Computed values

compound & system & method & remark & E$_{ads}$ for reactive adsorption from the gas phase (negative if exothermic) [eV] \\
\hline
SiH4 adsorbed on bare Si(100), with buckled dimers (p(2×2)) & coverage 0.85 per nm², reacted: split into SiH3 (on Si) and H (on Si), 1 Si-H bond opened & RPBE-D3//r2SCAN+rVV10 & the same calculation in r2SCAN+rVV10 missed its lab check; other products may be lower & -1.69 \\
acetone adsorbed on α-cristobalite SiO2(101) with 2.4 OSiMe3 and 2.4 OH per nm² & coverage 0.61 per nm², reacted: C4H9O (with CH3 from the surface, on Si) & r2SCAN+rVV10 & not checked against measurements; one of several forms of this termination; other products may be lower & -1.80 \\
Hf(OiPr)4 adsorbed on TiN(111), with a full layer of O in the places of the next N & coverage 0.68 per nm², reacted: split into HfC9H21O3 (on O) and C3H7O (on Ti), 1 Hf-O bond opened & r2SCAN+rVV10 & not checked against measurements; an idealized termination; counts from the monomer, though the vapour can be largely dimers; other products may be lower & -2.95 \\
clean monoclinic HfO$_2$(-111) substrate after XeF$_2$ adsorption & coverage 0.76 per nm², reacted: split into Xe (on Hf) and 2 × F (on Hf), 2 Xe-F bonds opened & HSE06-D3//r2SCAN+rVV10 & not checked against measurements; other products may be lower & -2.83 \\